Within RPBE at r2SCAN's lattice, interstitial F next to interstitial O in diamond cubic Si (space group Fd-3m) (charge -1, Cs symmetry, local vibrational mode: the 2nd highest of 2) is found to have a harmonic frequency calculated in the 64-atom host supercell with one k-point of 639 cm-1.

The band of the Si-O stretch of O bonded to Hf and Si (mixed with the motion of the slab's own bonds; Hf-O stretch of O bonded to Hf and Si; one mode per cell) at the reacting site after the step O-H* + HfCl4 → O-HfCl3* + HCl on amorphous SiO2 slab bearing 4.1 OH per square nanometer of surface (1.5 nm² surface cell) was studied in r2SCAN+rVV10 (remark: such values missed their lab check in r2SCAN+rVV10; one small patch, and a learned potential made the glass; the product may have lower forms), where its harmonic normal-mode frequency equals 1081 cm-1 and its harmonic frequency with H replaced by D equals 1082 cm-1.